rev-vdW-DF2 run on zinc monoxide (ZnO) (space group P63/mmc) finished: mean distance to the nearest neighbour = 1.890 Å, lattice constant a = 3.274 Å, shortest distance from Zn to another atom = 1.890 Å
HSE06@PBE run on Ga3B3N5As (space group Cm), uniaxially strained by +1.6% along [100] finished: computed band gap = 1.41 eV